* one Cl2 molecule on free-standing monolayer h-BN with a ten-atom hole (two fused rings) whose 8 rim atoms each carry one H, the relaxed defect's two sides differ, and one is called the upper, in its well within the opening: r²SCAN+rVV10 (remark: the molecule can also react with the sheet) pore dilation (average lateral displacement of the closest sheet atoms away from the guest species) 0.10 Å, maximum displacement of the membrane atoms 1.33 Å, total spin magnetic moment 0.00 μB
* one H2 molecule on free-standing graphene with a divacancy, at the transition state for passing through: r²SCAN+rVV10 (remark: the molecule can also react with the sheet) pore dilation (average lateral displacement of the closest sheet atoms away from the guest species) 0.03 Å, maximum displacement of the membrane atoms 0.11 Å, distortion energy of the sheet 0.56 eV, total spin magnetic moment 0.00 μB